{"compound": "InY4SeS2", "space_group": "I-4m2", "method": "r2SCAN+D3(BJ)", "mean atomic volume [Å³/atom]": 23.8}
{"compound": "SnIn3Cu4", "space_group": "Pmm2", "method": "r2SCAN meta-GGA", "density of states N(E) averaged over approximately E_F ± 0.4 eV [states/eV per atom]": 0.303}
{"compound": "Ga3CuAs2Se2", "space_group": "P-4m2", "system": "substitutional Co impurity at the Cu site (CoCu), 1 out of 4", "method": "DFT (PBEsol)", "total magnetization of the cell [Bohr magnetons]": 2.075, "maximum spin magnetic moment on a single atom [Bohr magnetons]": 1.736}
{"compound": "SnIrMnTi", "space_group": "F-43m", "system": "(110) surface plane, slab thickness = 6.5 Å", "method": "DFT (PBEsol)", "remark": "doubtful", "workfunction [eV]": 4.48}
{"compound": "ZrWCoSi2", "space_group": "I-4m2", "method": "HSE06 hybrid DFT", "remark": "doubtful: it includes the strain energy of another functional's geometry", "ΔH_f [eV per atom]": -0.39}
{"compound": "triclinic copper tungstate", "system": "substitutional Ca impurity at the W site (CaW), 1 out of 4", "method": "HSE06 hybrid DFT", "remark": "not the ground state", "calculated largest eigenvalue gap in the neighborhood of the Fermi level [eV]": 1.719, "calculated E_LUMO − E_HOMO [eV]": 1.719, "total magnetization of the cell [Bohr magnetons]": 2, "maximum spin magnetic moment on a single atom [Bohr magnetons]": 0.782, "measured": "undoped CuWO4 (P-1): band gap = 2.25 eV"}
{"compound": "TaZrSi", "system": "(001)-oriented slab, approximately 7 Å thick, indexed in the ordered unit cell, with Ti on the outermost Zr sites", "method": "DFT (PBEsol)", "density of states N(E) averaged over approximately E_F ± 0.2 eV [states/eV per atom]": 0.771}
{"compound": "ordered WSe0.75Te1.25", "space_group": "P3m1", "system": "substitutional Sb impurity at the Te site (SbTe) (site 3 of 5), 1 out of 15", "method": "HSE06 hybrid DFT", "calculated E_LUMO − E_HOMO [eV]": 0.000}
{"compound": "InAg2MgBa", "space_group": "I-4m2", "system": "(100) surface plane, slab thickness = 6.8 Å", "method": "GAM", "workfunction [eV]": 3.11}
{"compound": "ordered Sn0.5Ge0.5", "space_group": "Cm", "system": "substitutional P impurity at the Ge site (PGe) (next to 2 Ge and 2 Sn), 1 out of 18", "method": "r2SCAN meta-GGA", "energy of substitution [eV]": 0.39}
{"compound": "NbZrCN", "space_group": "Pmm2", "system": "neutral Zr vacancy (VZr) (next to 4 C and 2 N), pure-element reservoirs, 32-atom supercell", "method": "r2SCAN meta-GGA", "ΔE_f [eV]": 5.07}
{"compound": "FeMn2As", "space_group": "F-43m", "system": "(110) surface plane, slab thickness = 10.0 Å", "method": "PET-OMat-S (machine-learned potential)", "E_surf [J/m^2]": 1.41}
{"compound": "TiAg4Te4", "space_group": "I-42m", "system": "substitutional Bi impurity at the Ti site (BiTi), 1 out of 4", "method": "r2SCAN+rVV10", "remark": "doubtful: it includes the strain energy of another functional's geometry", "energy of substitution [eV]": 3.23}
{"compound": "Zr2HfC3", "system": "(10-10)-oriented slab, roughly 11 Å in thickness, a {211} face of the cubic parent, outermost carbon substituted with germanium", "method": "r2SCAN meta-GGA", "calculated energy band gap [eV]": 0.00}
{"compound": "AlZn2Pt4La", "space_group": "R-3m", "system": "neutral Pt vacancy (VPt) (4-fold site), pure-element reservoirs, 32-atom supercell", "method": "r2SCAN+SOC", "remark": "doubtful: it includes the strain energy of another functional's geometry", "ΔE_f [eV]": 1.09}
{"compound": "AgPd6Pt", "space_group": "P4/mmm", "method": "MACE-MPA-0 (machine-learned potential)", "mean atomic volume [Å³/atom]": 15.8}
{"compound": "Ta8Nb2C5", "space_group": "P-1", "system": "neutral Ta-on-Nb antisite, 30-atom cell, from the pure elements", "method": "r2SCAN+SOC", "remark": "doubtful: it includes the strain energy of another functional's geometry", "ΔE_f [eV]": -0.19}
{"compound": "CuKTe", "space_group": "P-6m2", "system": "neutral K vacancy (VK), pure-element reservoirs, 24-atom supercell", "method": "r2SCAN+rVV10", "remark": "doubtful", "ΔE_f [eV]": 2.18}
{"compound": "CdPb2S3", "space_group": "P-3m1", "system": "substitutional Te impurity at the S site (TeS) (next to 3 Cd and 3 Pb), 1 out of 27", "method": "MS0", "remark": "doubtful: it includes the strain energy of another functional's geometry", "energy of substitution [eV]": 0.60}
{"compound": "NaHClBr", "space_group": "Cm", "system": "(010) surface plane, slab thickness = 8.8 Å", "method": "HSE06 hybrid DFT", "E_surf [J/m^2]": 0.12}
{"compound": "CuAu-type IrNb", "system": "substitutional W impurity at the Nb site (WNb), doped with 4.17% tungsten", "method": "OFR2", "density of states N(E) averaged over approximately E_F ± 0.4 eV [states/eV per atom]": 0.803}
{"compound": "Sr5Si2Bi", "space_group": "I4/mcm", "method": "vdW-DF3-opt2", "density of states N(E) averaged over approximately E_F ± 0.4 eV [states/eV per atom]": 0.359}
{"compound": "anti-CdI2-type dititanium oxide", "system": "substitutional S impurity at the O site (SO), 1 out of 9", "method": "vdW-DF3-opt2", "density of states N(E) averaged over approximately E_F ± 0.4 eV [states/eV per atom]": 0.467}
{"compound": "RuWV4", "system": "(110)-oriented slab, thickness ≈ 8 Å", "method": "HSE06 hybrid DFT", "calculated energy band gap [eV]": 0.00}